| compound | symmetry | system | method | remark | result | experimental value |
|---|---|---|---|---|---|---|
| O6 Pt1 Si1 Sr2 | No. 87 | - | WC | doubtful | hole mass (harmonic mean over directions) 1.522 m_e | - |
| C1 In2 N2 O2 | No. 194 | - | HSE | doubtful | hole mass (harmonic mean over directions) 1.372 m_e | - |
| β-tetrathiafulvalene (C6H4S4) | - | P = 1 GPa | r2SCAN+D3(BJ) | - | hole mass (harmonic mean over directions) 2.093 m_e | - |
| α-Si3N4 | P31c | - | r²SCAN | - | hole mass (harmonic mean over directions) 1.365 m_e | - |
| Bi2MoO6 | Aea2 | - | GGA-PBEsol | - | hole mass (harmonic mean over directions) 2.368 m_e | - |
| Ir1 Rb1 S2 | No. 164 | - | GGA-PBEsol | - | hole mass (harmonic mean over directions) 0.890 m_e; shear modulus (Hill average) 41.33 GPa; Young's modulus (Hill average) 105.3 GPa; elastic constant C11 160.3 GPa; elastic constant C12 57.27 GPa | - |
| TiO2 | P3121 | - | AM05+U | doubtful | hole mass (harmonic mean over directions) 1.775 m_e | TiO2 (anatase, I41/amd): hole mass = 0.8 m_e (298 K) |
| Al1 Ga2 P3 | No. 8 | - | r²SCAN | - | hole mass (harmonic mean over directions) 0.330 m_e | - |
| O6 Pb3 W1 | No. 225 | - | mBJ | - | hole mass (harmonic mean over directions) 0.327 m_e | - |
| Cs1 Te4 Tl1 Y2 | No. 187 | +1.2% (0001) biaxial strain | GGA-PBEsol | - | hole mass (harmonic mean over directions) 0.534 m_e; energy relative to the unstrained cell 1.566 meV/atom; mean in-plane stress, positive in tension 0.636 GPa | - |
| C8H5ClP4 | No. 2 | - | r2SCAN+D4 | - | hole mass (harmonic mean over directions) 2.029 m_e | - |
| In2 Mg1 Se2 Te2 | No. 5 | -2.4% (001) biaxial strain | r²SCAN | - | hole mass (harmonic mean over directions) 0.295 m_e; energy relative to the unstrained cell 7.697 meV/atom; mean in-plane stress, positive in tension -1.598 GPa | - |
| I1 Ni1 O6 Rb1 | No. 149 | P = 1.5 GPa | revTPSS | doubtful | hole mass (harmonic mean over directions) 4.058 m_e | - |
| Bi2 O6 Pb1 | No. 162 | - | PBEsol+U | - | hole mass (harmonic mean over directions) 0.605 m_e | - |
| Mo1 O8 Pb2 W1 | No. 82 | fixed Ba2MoWO8 cell | r²SCAN | - | hole mass (harmonic mean over directions) 1.828 m_e | - |
| I3 In1 | - | two-dimensional (2D) nanosheet | r²SCAN | - | hole mass (harmonic mean over directions) 0.663 m_e | - |